Calculated properties

Q: What does ωB97M-V//ωB97X-D3(BJ) give for electron-impact ion-pair formation from gas-phase RuH2 giving RuH⁺ and H⁻ (remark: not checked against measurements; a ground state's spin is unsure)?
A: The minimum energy thermochemically required for the reaction at 0 K is 10.09 eV.

Task: estimate the CCSD(T)//ωB97X-D3(BJ) result for the electron-induced loss of a singly charged hydrogen cation from gas-phase CrO2H2 leaving neutral CrO2H and 2 free electrons (remark: not checked against measurements; some of this molecule's thresholds have a large triples correction).
Answer: minimum energy thermochemically required for the reaction at 0 K 16.02 eV

Q: What does PBE0-D3(BJ)//ωB97X-D3(BJ) give for the gas-phase dissociative ionization e⁻ + NsBu2 → CH3CH2CH(CH3)NC(CH3)CH2CH3 + H⁺ + 2 e⁻ (parent molecule: di-sec-butylaminyl radical) (remark: not checked against measurements)?
A: The minimum energy thermochemically required for the reaction at 0 K is 14.91 eV.

Task: estimate the B2GP-PLYP-D3(BJ)//ωB97X-D3(BJ) result for the gas-phase ion-pair formation e⁻ + AlMe(NH2) → Al(NH2)⁺ + CH3⁻ + e⁻ (remark: not checked against measurements).
Answer: minimum energy thermochemically required for the reaction at 0 K 10.03 eV

Task: estimate the B2GP-PLYP-D3(BJ)//ωB97X-D3(BJ) result for the gas-phase dissociative electron attachment e⁻ + Zr(NEt2)2 → Zr(NEt2) + NEt2⁻ (remark: not checked against measurements; a ground state's spin is unsure).
Answer: minimum energy thermochemically required for the reaction at 0 K 3.24 eV

Task: estimate the r2SCAN-D4//ωB97X-D3(BJ) result for the gas-phase ion-pair formation e⁻ + Zr(MeCp)Me → ZrMe⁺ + MeCp⁻ + e⁻ (remark: not checked against measurements).
Answer: minimum energy thermochemically required for the reaction at 0 K 9.04 eV

Q: What does B2GP-PLYP-D3(BJ)//ωB97X-D3(BJ) give for the gas-phase electron-impact dissociative ionization GeCl3(NH2) + e⁻ → NH2⁺ + GeCl3 + 2e⁻ (remark: not checked against measurements)?
A: The minimum energy thermochemically required for the reaction at 0 K is 14.63 eV.

Task: estimate the CCSD(T)//ωB97X-D3(BJ) result for the gas-phase dissociative ionization e⁻ + GaMe3(AsH3) → GaMe2(AsH3)⁺ + CH3 + 2 e⁻ (remark: not checked against measurements).
Answer: minimum energy thermochemically required for the reaction at 0 K 8.55 eV

Q: What does ωB97M-V//ωB97X-D3(BJ) give for the gas-phase ion-pair formation e⁻ + InMe(acac) → InMe⁺ + acac⁻ + e⁻ (acac: acetylacetonato) (remark: not checked against measurements)?
A: The minimum energy thermochemically required for the reaction at 0 K is 7.07 eV.

Task: estimate the r2SCAN-D4//ωB97X-D3(BJ) result for the gas-phase ion-pair formation e⁻ + SiMe3(SH) → SiMe2(SH)⁺ + CH3⁻ + e⁻ (remark: not checked against measurements).
Answer: minimum energy thermochemically required for the reaction at 0 K 10.04 eV

Task: estimate the PBE0-D3(BJ)//ωB97X-D3(BJ) result for the reaction CF3OCF=CF2(g) + e⁻ → CF3OCFCF(g) + F⁻(g) (parent molecule: perfluoro(methyl vinyl ether)) (remark: not checked against measurements).
Answer: minimum energy thermochemically required for the reaction at 0 K 2.16 eV

Q: What does ωB97M-V//ωB97X-D3(BJ) give for dissociative electron capture by gaseous GaCl2Br to give GaCl2 + Br⁻ (remark: not checked against measurements)?
A: The minimum energy thermochemically required for the reaction at 0 K is 0.23 eV.

Task: estimate the PBE0-D3(BJ)//ωB97X-D3(BJ) result for the gas-phase dissociative electron attachment e⁻ + Zr(SiH3)(OMe)3 → Zr(SiH3)(OMe)2 + OCH3⁻ (remark: not checked against measurements).
Answer: minimum energy thermochemically required for the reaction at 0 K 3.58 eV

Q: What does ωB97M-V//ωB97X-D3(BJ) give for the gas-phase dissociative electron attachment e⁻ + MoCl3(OiPr) → MoCl2(OiPr)⁻ + Cl (remark: not checked against measurements)?
A: The minimum energy thermochemically required for the reaction at 0 K is 1.62 eV.

Q: What does ωB97M-V//ωB97X-D3(BJ) give for the gas-phase dissociative ionization e⁻ + BH2(OiPr) → BH(OiPr)⁺ + H + 2 e⁻ (remark: not checked against measurements)?
A: The minimum energy thermochemically required for the reaction at 0 K is 10.32 eV.

Q: What does r2SCAN-D4//ωB97X-D3(BJ) give for the gas-phase dissociative electron attachment e⁻ + ReO(OMe) → ReO⁻ + OCH3 (remark: not checked against measurements)?
A: The minimum energy thermochemically required for the reaction at 0 K is 3.16 eV.

Task: estimate the B2GP-PLYP-D3(BJ)//ωB97X-D3(BJ) result for the gas-phase dissociative ionization e⁻ + GaMe3(C2H4) → GaMe3 + C2H4⁺ + 2 e⁻ (remark: not checked against measurements).
Answer: minimum energy thermochemically required for the reaction at 0 K 10.51 eV

Q: What does PBE0-D3(BJ)//ωB97X-D3(BJ) give for the gas-phase DI channel e⁻ + SnHCl → 2e⁻ + SnH⁺ + Cl (remark: not checked against measurements)?
A: The minimum energy thermochemically required for the reaction at 0 K is 11.20 eV.

Task: estimate the r2SCAN-D4//ωB97X-D3(BJ) result for the gas-phase dissociative ionization e⁻ + ScMe → Sc⁺ + CH3 + 2 e⁻ (remark: not checked against measurements; an electronic state is unsure).
Answer: minimum energy thermochemically required for the reaction at 0 K 8.58 eV

Task: estimate the PBE0-D3(BJ)//ωB97X-D3(BJ) result for the gas-phase dissociative ionization e⁻ + CN → N⁺ + C + 2 e⁻ (parent molecule: cyano radical) (remark: not checked against measurements).
Answer: minimum energy thermochemically required for the reaction at 0 K 22.30 eV

Q: What does B2GP-PLYP-D3(BJ)//ωB97X-D3(BJ) give for the electron-induced loss of a singly charged bromine cation from gas-phase MoClBr2 leaving neutral MoClBr and 2 free electrons (remark: not checked against measurements)?
A: The minimum energy thermochemically required for the reaction at 0 K is 15.09 eV.

Task: estimate the B2GP-PLYP-D3(BJ)//ωB97X-D3(BJ) result for Mg(NH2)⁻ formation through loss of neutral NH2 in DEA to gaseous Mg(NH2)2 (remark: not checked against measurements).
Answer: minimum energy thermochemically required for the reaction at 0 K 2.59 eV

Task: estimate the B2GP-PLYP-D3(BJ)//ωB97X-D3(BJ) result for the gas-phase dissociative electron attachment e⁻ + iPrNH2 → (CH3)2CNH2 + H⁻ (parent molecule: isopropylamine) (remark: not checked against measurements).
Answer: minimum energy thermochemically required for the reaction at 0 K 3.21 eV

Task: estimate the ωB97M-V//ωB97X-D3(BJ) result for the gas-phase dissociative electron attachment e⁻ + C3F3 → CF2C + CF⁻ (parent molecule: trifluoropropargyl radical) (remark: not checked against measurements).
Answer: minimum energy thermochemically required for the reaction at 0 K 4.73 eV